We ran PBEsol on ZrNb2C3 (space group P-3m1) and found that its resistivity times mean free path, ρλ (along c) is 11.48 10⁻¹⁶ Ω m².
When trigonal Al3AgCo (space group #156) (same cell size and shape as CoCuAl3) is calculated with r2SCAN, the resistivity times mean free path, ρλ (along c) is 25.09 10⁻¹⁶ Ω m².
When TiWN2 (space group P-6m2) is calculated with r2SCAN, the resistivity times mean free path, ρλ (along c) is 83.23 10⁻¹⁶ Ω m².
We ran PBEsol on δ′-Ti2N (space group I41/amd) and found that its resistivity times mean free path, ρλ (along c) is 25.17 10⁻¹⁶ Ω m².
When cubic TiC ((001) plane strained biaxially by +2.4%, remaining dimensions unchanged) is calculated with r2SCAN, the resistivity times mean free path, ρλ (along c) is 23.93 10⁻¹⁶ Ω m², the energy relative to the unstrained cell is 22.10 meV/atom and the mean in-plane stress, positive in tension is 13.66 GPa.
When AlB2-type HfB2 (space group #191) (-1.6% uniaxial strain parallel to [0001]) is calculated with PBEsol, the resistivity times mean free path, ρλ (along c) is 25.21 10⁻¹⁶ Ω m², the energy relative to the unstrained cell is 3.306 meV/atom and the uniaxial stress, positive in tension is -6.781 GPa.
When rutile-type RuO2 is calculated with PBEsol, the resistivity times mean free path, ρλ (along c) is 10.81 10⁻¹⁶ Ω m².
When L12 Ni3Ge (space group #221) (+2.4% uniaxial strain parallel to [111]) is calculated with r2SCAN, the resistivity times mean free path, ρλ (along c) is 24.61 10⁻¹⁶ Ω m², the energy relative to the unstrained cell is 5.746 meV/atom and the uniaxial stress, positive in tension is 6.782 GPa.
We ran r2SCAN on L12 Ga3Sc (space group #221) (under biaxial strain of -0.75% in the (111) plane) and found that its resistivity times mean free path, ρλ (along c) is 8.913 10⁻¹⁶ Ω m², its energy relative to the unstrained cell is 1.024 meV/atom and its mean in-plane stress, positive in tension is -1.191 GPa.
When α-Mg is calculated with PW91, the resistivity times mean free path, ρλ (along c) is 8.863 10⁻¹⁶ Ω m².
When hexagonal AlTi (space group #187) ((3+3) SL) is calculated with PBEsol, the resistivity times mean free path, ρλ (along c) is 12.50 10⁻¹⁶ Ω m².
When cubic MgCNi3 (space group #221) (under biaxial strain of -3% in the (001) plane) is calculated with r2SCAN, the resistivity times mean free path, ρλ (along c) is 10.05 10⁻¹⁶ Ω m².
When trigonal Zn2CdSb2 (space group #164) is calculated with PBEsol, the resistivity times mean free path, ρλ (along c) is 24.20 10⁻¹⁶ Ω m².
We ran r2SCAN on hexagonal close-packed Ag (initially HCP) and found that its resistivity times mean free path, ρλ (along c) is 8.784 10⁻¹⁶ Ω m².
We ran r2SCAN on NbGa3 (space group I4/mmm) (on the lattice of NbAl3) (remark: doubtful) and found that its resistivity times mean free path, ρλ (along c) is 42.96 10⁻¹⁶ Ω m².
We ran PBEsol on β-LiAl (space group Fd-3m) (-1.5% uniaxial strain along [111]) and found that its resistivity times mean free path, ρλ (along c) is 42.28 10⁻¹⁶ Ω m², its energy relative to the unstrained cell is 1.230 meV/atom and its uniaxial stress, positive in tension is -1.815 GPa.
When tetragonal Ni2CaP2 (space group #139) is calculated with PBEsol, the resistivity times mean free path, ρλ (along c) is 9.865 10⁻¹⁶ Ω m².
We ran PBEsol on phi-AgIn2 (space group I4/mcm) and found that its resistivity times mean free path, ρλ (along c) is 10.12 10⁻¹⁶ Ω m².
We ran RPBE on AlB2-type ZrB2 (space group P6/mmm) (at 2.5 GPa) and found that its resistivity times mean free path, ρλ (along c) is 23.87 10⁻¹⁶ Ω m².
We ran PBE on hexagonal WC (under 7.5 GPa pressure) and found that its resistivity times mean free path, ρλ (along c) is 27.77 10⁻¹⁶ Ω m².
We ran PBEsol on Be (space group P63/mmc) and found that its resistivity times mean free path, ρλ (along c) is 25.23 10⁻¹⁶ Ω m².
We ran PBEsol on β-MoB2 (space group #166) and found that its resistivity times mean free path, ρλ (along c) is 6.618 10⁻¹⁶ Ω m².
We ran PBEsol on hexagonal ReB2 (+0.5% uniaxial strain parallel to [0001]) and found that its resistivity times mean free path, ρλ (along c) is 6.191 10⁻¹⁶ Ω m², its energy relative to the unstrained cell is 0.711 meV/atom and its uniaxial stress, positive in tension is 5.110 GPa.
When AlB2-type TiB2 (under biaxial strain of -3% in the (0001) plane) is calculated with RPBE, the resistivity times mean free path, ρλ (along c) is 23.94 10⁻¹⁶ Ω m², the energy relative to the unstrained cell is 34.24 meV/atom and the mean in-plane stress, positive in tension is -21.91 GPa.
We ran PBEsol on tetragonal RuLaSi (space group #129) and found that its resistivity times mean free path, ρλ (along c) is 11.96 10⁻¹⁶ Ω m².
When tetragonal Pd2YSi2 (space group #139) is calculated with PBEsol, the resistivity times mean free path, ρλ (along c) is 7.502 10⁻¹⁶ Ω m².
When hexagonal close-packed Zr is calculated with r2SCAN, the resistivity times mean free path, ρλ (along c) is 11.95 10⁻¹⁶ Ω m².
We ran optB86b-vdW on B2 AlCo (space group #221) (+1% uniaxial strain parallel to [001]) and found that its resistivity times mean free path, ρλ (along c) is 15.16 10⁻¹⁶ Ω m², its energy relative to the unstrained cell is 0.831 meV/atom and its uniaxial stress, positive in tension is 2.133 GPa.
We ran PBEsol on tetragonal TaGeSi (space group #129) and found that its resistivity times mean free path, ρλ (along c) is 17.03 10⁻¹⁶ Ω m².
We ran PBEsol on hcp Hf and found that its resistivity times mean free path, ρλ (along c) is 11.28 10⁻¹⁶ Ω m².